DFT results

- Ta3VO10 in Pm, at 10 GPa: DFT (PBEsol) calculated electronic band gap 1.6 eV